DFT results

Task: estimate the GGA-PBEsol result for a (001) surface slab of Si (around 10 angstroms thick, outermost silicon swapped out for germanium).
Answer: mean distance to the nearest neighbour 2.454 Å, height between the outermost atoms 9.114 Å and distance from a replaced site to the nearest atom of the rest of the film 2.478 Å

Q: What does MACE-MPA-0+D3(BJ) (machine-learned potential) give for the Vac_In^× defect in InY2N3 in Immm (30-atom cell, μ_i = μ_i(pure element))?
A: The defect formation energy is 3.44 eV.